Simulation summary

orthorhombic PdNi2B (Cmcm), substitutional Cl on the B site (ClB), 1 in 6; LDA+U; density of states within about 0.4 eV of the Fermi level: 0.497 states/eV per atom
triclinic Nb5Ni4P4 (P-1); r²SCAN+rVV10; density of states within about 0.4 eV of the Fermi level: 0.456 states/eV per atom
orthorhombic Pd3Au2Cu3 (Pmmm), substitutional Mn on the Pd site (MnPd) (site 2 of 3), 1 in 12; r2SCAN; density of states within about 0.4 eV of the Fermi level: 0.396 states/eV per atom; spin polarisation near the Fermi level: -3.82 %; net spin moment of the cell: 4.849 μB; largest spin moment on one atom: 4.293 μB
monoclinic Zr5GaSn2 (C2/c); r²SCAN+SOC; density of states within about 0.4 eV of the Fermi level: 0.885 states/eV per atom
monoclinic Ca6IrAg5 (C2/m); mBEEF; density of states within about 0.4 eV of the Fermi level: 0.548 states/eV per atom
orthorhombic Fe2Pd3Ni3 (Pmmm), neutral Pd-on-Fe antisite defect (PdFe), 32-atom cell; r2SCAN; density of states within about 0.4 eV of the Fermi level: 0.670 states/eV per atom; spin polarisation near the Fermi level: -60.65 %; net spin moment of the cell: 36.3 μB; largest spin moment on one atom: 3.410 μB
tetragonal Pt2CuAl (P4/mmm), substitutional Cd on the Cu site (CdCu), 1 in 8; HSE06; density of states within about 0.4 eV of the Fermi level: 0.171 states/eV per atom
tetragonal BaTiPt (P4/nmm), substitutional Ag on the Pt site (AgPt), 1 in 8; LDA; density of states within about 0.4 eV of the Fermi level: 1.126 states/eV per atom
tetragonal Ba3Ga2 (P4/mbm), neutral vacancy on the Ba sublattice (VBa) (15-fold site), 40-atom cell; PBEsol; density of states within about 0.4 eV of the Fermi level: 1.234 states/eV per atom
hexagonal MoNiCu (P-6m2), neutral vacancy on the Ni sublattice (VNi), 36-atom cell; PBEsol; density of states within about 0.4 eV of the Fermi level: 0.495 states/eV per atom
trigonal Hf2TaS5Te (P3m1); vdW-DF3-opt1; density of states within about 0.4 eV of the Fermi level: 0.350 states/eV per atom
Ca2PtAu (Amm2), neutral Pt-on-Au antisite, 24-atom cell; HSE06; density of states within about 0.4 eV of the Fermi level: 0.304 states/eV per atom
tetragonal La2YRh4Sb3 (P-4m2), neutral vacancy on the Rh sublattice (VRh) (site 2 of 3), 30-atom cell; r²SCAN+D3(BJ)-ATM; density of states within about 0.4 eV of the Fermi level: 0.645 states/eV per atom
YPt2Zn (P4/mmm), neutral Pt-on-Zn antisite, 32-atom cell; PBEsol; density of states within about 0.4 eV of the Fermi level: 0.269 states/eV per atom
CoNi6Ge (Amm2), far pair; r2SCAN; density of states within about 0.4 eV of the Fermi level: 0.984 states/eV per atom; spin polarisation near the Fermi level: -62.90 %; net spin moment of the cell: 10.47 μB; largest spin moment on one atom: 2.118 μB; interaction energy of the pair (negative for attraction): 0.206 eV
LaNiGe (P63/mmc), neutral Ni vacancy, 24-atom cell; OFR2; density of states within about 0.4 eV of the Fermi level: 0.900 states/eV per atom